ωB97M-V/SMD//B3LYP-D4 run on the intermediate in the aqueous oxidation of the Si-Si bond of Si(OH)3-SiH(SiH3)2 (a cluster model of silicon) by HO2⁻, 3 further explicit waters, etchant at 1 mol/L, multistep oxidation; at this point: adduct finished: Wiberg bond index of the Si–Si bond to the leaving group = 0.79, IAO charge on the central Si atom = 1.55 e, IAO atomic charge on the departing Si atom = -0.09 e
HSE06 on r²SCAN geometries run on amorphous Ga-Zn oxide (Ga:Zn = 1:5), O atom (bonded to 4 Zn; 3.96 Å from the defect) at an O vacancy holding one H (charge +1; as H on metal; the missing O was bonded to 4 Zn; nearest metals Zn at 1.6 Å, Zn at 2.0 Å, Zn at 2.1 Å, Zn at 2.9 Å and Zn at 3.5 Å) (remark: such values missed their lab check; a learned potential made the glass) finished: oxygen-17 quadrupolar coupling C_Q = -2.44 MHz
r²SCAN+rVV10 + harmonic transition-state theory on rescaled rev-vdW-DF2 geometries and vibrations run on Cl out-diffusion at the Si/Ti-terminated Ti5Si3(0001) surface, 2.1 Cl/nm², subsurface (≤ 2.15 Å deep) → surface, most stable site of each (remark: not checked against measurements; the slab may have a lower magnetic state; run without spin, though it may be magnetic) finished: log10 k (k in s⁻¹) at 200 °C = -7.8, log10 k (k in s⁻¹) at 300 °C = -4.2, log10 k (k in s⁻¹) at 400 °C = -1.7
ωB97M-V//ωB97X-D3(BJ) run on the reactant complex of the gas-phase ligand exchange BBr3 + Al(C2H5)3 → BBr2CH2CH3 + Al(C2H5)2Br, singlet (remark: not checked against measurements) finished: enthalpy relative to the separated reactants at 298 K = -29.6 kJ/mol
HSE06 on r²SCAN+rVV10 geometries run on WS2 multilayer of 6 layers in the AbA BcB CaC BcB CaC AbA stacking order, stacking written from the bottom layer up, anion sites capitalized (remark: not checked against measurements) finished: calculated bandgap = 1.63 eV
LAK on r²SCAN geometries run on a-InGaZnO (In:Ga:Zn = 1:3:6), Zn atom (with a share of the trapped electrons; neighbours O at 1.91, 2.00 and 2.12 Å; nearest metal Zn at 2.48 Å; 3.45 Å from the defect) at interstitial H (charge -1; as a hydroxyl; nearest metals Zn at 2.4 Å, Ga at 2.4 Å, Zn at 2.5 Å, Zn at 2.6 Å and Ga at 2.6 Å) (remark: such values missed their lab check; a learned potential made the glass; metals trap two of the electrons, and in HSE06 such forms are almost never as stable as charge +1; includes a lasting rearrangement of the glass; the sign means little, as η is near 1) finished: ⁶⁷Zn quadrupolar coupling constant C_Q = 19.1 MHz, asymmetry parameter η of the electric field gradient tensor = 0.95
LC-ωPBE + transition-state theory with a kT/h prefactor run on As dangling bond (back-bonded to two Ga and one Al) near the Al2O3/As-terminated GaAs(001) interface, 1.0 Å into the GaAs from interface 2, the lower As-terminated (001) face of GaAs against Al2O3, total charge 0, reaction: As• + NH3 → As-NH2 + H (remark: one path at one site in one model; the released atom ends up bonded, not free; not checked against measurements) finished: log₁₀ of the forward reaction rate (s⁻¹) including zero-point energy at 125 °C = -1.5, log₁₀ of the forward reaction rate (s⁻¹) including zero-point energy at 400 °C = 4.6, log10 of the ZPE-corrected reverse rate constant in s⁻¹ at 125 °C = -7.0, log10 of the ZPE-corrected reverse rate constant in s⁻¹ at 400 °C = 1.4
HSE06 on r²SCAN geometries run on a-InGaZnO4 model prepared by cooling at 3 K/ps, Ga atom (neighbours O at 1.85, 1.92 and 1.94 Å; nearest metal Ga at 2.99 Å; 3.69 Å from the defect) with the most spin in its sphere at an O vacancy holding one H (charge 0; as H on metal; the missing O was bonded to 1 In and 2 Ga; nearest metals Ga at 1.8 Å, Ga at 2.2 Å, In at 2.4 Å, In at 3.2 Å and In at 3.7 Å) (remark: a learned potential made the glass; it may ionize in a larger cell; this form is never the stable one in HSE06) finished: s-orbital spin population in the atom's PAW sphere = 0.210 electrons, n_p↑ − n_p↓ within the atomic PAW sphere = 0.106 electrons, net spin of d character in the atom's projector augmented-wave sphere = 0.004 electrons
DFT (r2SCAN) run on AlP (space group F-43m), [111] tensile deformation with full transverse and shear relaxation (remark: on a coarse k-mesh that may miss the band edges) finished: E_g at the highest stress reached with r2SCAN = 1.17 eV
DD-r²SCAN run on tetragonal SrTiO3, Ru_Ti defect, total magnetization (μB): 2 for q = 0, 1 for q = -1 (remark: depends on the cell's size; may include a distortion of the host itself) finished: acceptor ionization energy (0/-) = 2.58 eV, E_c − ε(0/-) = 1.17 eV
PBEsol ΔSCF on r²SCAN+rVV10 geometries run on α-cristobalite SiO2(101) surface with 4.9 single silanol groups per nm², Cl atom (in a molecule with no bond to the surface; bonded to Hf; one of 2 alike) of intact adsorbed HfCp2Cl2, surface coverage 0.61 nm⁻² (remark: not checked against measurements) finished: core-level Cl 2p3/2 binding-energy shift (relative to Cl bonded to Hf in gaseous HfCp2Cl2) = 0.06 eV
RPBE//rev-vdW-DF2 run on elementary step Si3H8(ads) → SiH3SiH2SiH2(ads) + H(ads) on PF3-precovered (2.9 nm⁻²) δ-Ni2Si(100) with Ni termination, indexed in the b < a < c setting, simulation cell of 1.05 nm² in the surface plane (remark: the layer rearranges into a higher form than its reference, and a lower one may exist) finished: E_TS relative to the gas-phase reactant = -1.15 eV, transition-state destabilization relative to the clean surface, both energies referenced to the gas (positive = less stable) = 1.04 eV
hybrid DFT (HSE06) run on wurtzite GaN, B_N defect, -1 charge state with 1 unpaired e⁻ (remark: from a small supercell, whose images affect the defect strongly) finished: interatomic separation r(B-Ga) for the 2 Ga atoms closest to B = 1.98 Å, B–Ga bond-stretching stiffness for each of the 2 Ga atoms closest to B = 10.2 eV/Å², 3rd shortest B–Ga interatomic distance = 1.98 Å, B–Ga bond-stretching force constant k (3rd closest Ga atom) = 11.3 eV/Å², interatomic distance r(B–Ga) to the 4th closest Ga atom = 2.01 Å, k_stretch(B–Ga) for the 4th nearest Ga = 7.9 eV/Å²
ωB97M-V/C-PCM//B3LYP-D4 run on Ge-O bond breaking by H2O in the water-solvated Ge(OGeH3)2(OH)-OGeH3 cluster model of GeO2, in neat water with 3 additional explicit waters, associative route (remark: this method missed its lab check) finished: complexation free energy at 25 °C (reactant complex minus separated reactants) = 17.1 kJ/mol, free energy of TS1 with respect to the isolated reactants at 25 °C (Ge–O formation with 2 H transfers) = 60.4 kJ/mol, Gibbs free energy of the first intermediate (adduct) relative to the separated reactants at 25 °C = 31.1 kJ/mol, relative Gibbs energy of the adduct INT2 (25 °C, separated reactants as zero) = 30.7 kJ/mol, Gibbs free energy of TS2 (Ge–O bond cleavage) relative to the separated reactants at 25 °C = 29.4 kJ/mol, product-complex free energy at 25 °C, referenced to the free reactants = 31.5 kJ/mol
HISS run on interstitial O near the interface of Al2O3 on GaN(0001), 5.1 Å into the amorphous Al2O3 from interface 2, the N face, (000-1), of GaN against Al2O3, bonded to 2 Al + 1 O at charge 0, bonded to 3 Al at charge -2, Fermi level at the VBM of GaN, against O2 molecules (remark: one site in one model; the defect moves or rebonds away from this site; its depth differs with its charge; not checked against measurements) finished: formation energy (q = -1) = 2.36 eV
DFT (r2SCAN) run on C substituting for O, with H added, near the a-HfO2/a-InGaZnO4 interface, 0.9 Å into the a-InGaZnO4 from interface 1 (remark: one site in one model; includes a wider rearrangement of the stack; its depth differs with its charge; an unsure charge correction; not checked against measurements) finished: passivation reaction energy at the midgap Fermi level of amorphous InGaZnO4, chemical potential set by H2 molecules (negative if exothermic) = -1.37 eV
optB88-vdW//rev-vdW-DF2 run on the reaction SiF* + H* → HF* + Si* on Si-terminated ZrSi2(021) (axes c < a < b) (remark: not checked against measurements) finished: energy of reaction with all species adsorbed separately = 1.59 eV
rev-vdW-DF2 with spin-orbit coupling run on bilayer of GaSe-type GaInS2 (S-In-Ga-S from the bottom) on GaSe in AbbA CaaC stacking, stacking listed bottom to top, anions in uppercase, layers strained to a common in-plane lattice constant (remark: not checked against measurements) finished: calculated bandgap = 1.02 eV
r²SCAN ΔSCF run on zinc-blende GaP (space group F-43m), O_P-Cd_Ga pair, charge -2, atom: Ga with 3 P at 2.42 to 2.53 Å, 1 Cd at 2.79 Å and 1 O at 2.90 Å, 2.8 Å from the defect (remark: such values missed their lab check, which had only other elements; one k-point can split like atoms by about 0.3 eV) finished: ΔBE(Ga 2p) vs. defect-free bulk = -1.49 eV, initial-state contribution to the Ga 2p core-level shift relative to the perfect crystal = -1.41 eV, final-state contribution to the Ga 2p core-level shift relative to the perfect crystal = -0.08 eV
hybrid DFT (HSE06) run on C (space group Fd-3m), O_C-Be_C pair, total magnetization (μB): 0 for q = 0, 1 for q = -1 finished: total mass-weighted distortion ΔQ (0/-1) = 1.52 amu^½ Å, maximum atomic displacement between charge states 0 and -1 = 0.28 Å
r²SCAN+rVV10 run on β-ZrF4 (-111) facet, reaction ZrBr3* + F* + SiBr4(g) → ZrBr4* + SiFBr3(g) at a top Zr atom (originally bonded to 6 F), lateral cell area of 1.80 nm² (remark: not checked against measurements; a state may be metastable) finished: reaction energy of ligand uptake = 0.31 eV
RPBE//rev-vdW-DF2 run on reaction Co(Me-amd)2(g) + 2/3 Si3H8(g) → CoSi2(s) + 2 CH3CHNCH3(g) + 2 HCN(g) + 11/3 H2(g), Me-amd: N,N'-dimethylacetamidinate (remark: this method missed its lab check, putting depositions too far uphill) finished: reaction energy without zero-point or thermal corrections = 0.38 eV, free energy change of the reaction at 200 °C, 1 bar of each gas = -3.77 eV, free energy change of the reaction at 300 °C, 1 bar of each gas = -4.51 eV, free energy change of the reaction at 400 °C, 1 bar of each gas = -5.25 eV
HSE06 (partly with r²SCAN force constants) + T-matrix and Boltzmann transport run on α-Ga2O3 (space group R-3c), Mn_Ga defect, charge state +1, 3 unpaired electrons, free-carrier scattering neglected, defect concentration 1 × 10²⁰ cm⁻³, directionally averaged (remark: the same calculation in r2SCAN missed its lab check on dopants that give free carriers; the defect's scattering is probably a little low; leaves out scattering by the defect's spin or reorientation) finished: κ_lat at 300 K with the defect modeled as a pure force-constant perturbation = 14.2 W/mK
ωB97M-V//r²SCAN+rVV10 run on CaF2 (111), reaction CaH* + F* → Ca vacancy + CaHF(g) at a top Ca atom (originally bonded to 7 F), lateral cell area of 1.52 nm² (remark: not checked against measurements) finished: desorption energy (E_des) of the etch product = 6.35 eV